DFT results

Formula  System  Method  Mean Bi–O_carboxyl distance [angstrom]  ⟨r(Bi–N_amine)⟩ [angstrom]  d$_{avg}$(Bi–OH₂) [angstrom]  Number of hydrogen bonds donated to outer-sphere water molecules  Number of H-bonds accepted from outer-shell waters
aqueous species Bi(C$_{2}$H$_{4}$NO$_{2}$)$_{2}$(H$_{2}$O)$_{4}$⁺  square antiprismatic, singlet, ligand bound by 2 amine N and 2 carboxyl O; ligand, in any protonation state: glycinate  B3LYP-D4/C-PCM with 12 explicit outer waters  2.361  2.494  2.681  7  5